First-principles data

Compound	Space group	System	Functional	Remark	IP [eV]	experimental value
Mg2Cd3S3Se2	R3m	(11-20) face, 4.1 Å film	DFT (PBEsol)	-	6.04	-
MgCN2 (magnesium cyanamide)	P6_3/mmc	(11-20) face, 6.5 Å film	r²SCAN+rVV10	-	5.64	-
Ba2Zr3O8	C2/m	(110) face, 17.2 Å film	SG4	-	4.88	-
AuInTe2	I-42m	(001) face, 6.9 Å film	hybrid DFT (HSE06)	-	6.15	-
NdTeCl	-	(001) film, about 8 Å thick	DFT (PBEsol)	-	5.64	-
PbBi2S4	R-3m	freestanding sheet, 1 layer	SCAN	-	6.57	-
CdZnS2	Pna21	(110) surface, 10.3 Å film	HISS	-	6.87	-
rhombohedral sodium azide	-	(10-10) face, 5.3 Å film	LAK	-	4.37	-
double perovskite La2NiTiO6	-	(010) face, 8.3 Å film	WC	-	4.83	-
ZnSe	R3m	(11-20) surface, 6.0 Å film	DFT (r2SCAN)	-	6.06	ZnSe (F-43m): ionisation energy = 6.82 eV (vacuum-cleaved surface)
Ga3Al2PSb4	R3m	(11-20) face, 8.5 Å film	r²SCAN+SOC	-	4.99	-
BPSe4	I-4	(100) surface, 11.2 Å film	TM	-	5.33	-
LiAlSe2 (lithium aluminum selenide)	Pna2_1	(010) face, 4.1 Å film	HSEsol	-	6.70	-
BaCaZnP2	Cmc2_1	(100) face, 4.2 Å film	hybrid DFT (HSE06)	-	2.91	-
Sb2Te3 (antimony(III) telluride)	-	Te-site S (3-fold site) in a sheet, 1 in 36	EV93	doubtful	4.65	-
Hf3PtS8	-	freestanding sheet	hybrid DFT (HSE06)	-	6.84	-
CsAuTe2Se	C2/c	(001) face, 11.4 Å film	EV93	-	4.37	-
B3NPAs	Cm	(010) face, 7.4 Å film	DFT (r2SCAN)	-	5.69	-
YFeF6	C2/m	freestanding sheet, 1 layer	hybrid DFT (HSE06)	-	10.34	-
rutile germania	P4_2/mnm	(100) face, 11.1 Å film	DFT (LDA)	-	8.58	-
RbAu3Si	R3m	(11-20) face, 10.2 Å film	TASK	-	3.31	-
ScBi2SbSe6	Cm	freestanding sheet, 1 layer	HSE06+D3	doubtful	6.06	-
Sc2S2Se	Immm	(100) face, 14.9 Å film	HSE12s	-	5.63	-
B-type yttria	-	(001) face, 5.6 Å film	DFT (PBEsol)	-	3.00	-
CuIrS2	C2/m	(001) face, 12.2 Å film	hybrid DFT (HSE06)	-	5.50	-
BeO	F-43m	(110) surface, 8.1 Å film	rMGGAC	-	7.67	-
Si2Se	-	neutral antisite Se on the Si sublattice (next to 2 Se and 2 Si) in a sheet, 24-atom cell	hybrid DFT (HSE06)	doubtful	5.23	-
Sr2PbO4-type manganese orthogermanate	-	(010) face, 13.9 Å film	r²SCAN+rVV10	not the ground state	4.29	-
WTe2	P-6m2	sheet, 2 layers	DFT (r2SCAN)	-	4.79	-
Mg2Nb2O7	C2/m	(010) face, 13.1 Å film	r²SCAN+rVV10	-	7.33	-
YCrO4 (yttrium chromate(V))	I4_1/amd	(110) face, 5.0 Å film	DFT (r2SCAN)	-	5.61	-
CsLiTlBi	R3m	(11-20) face, 7.3 Å film	DFT (PBEsol)	-	3.18	-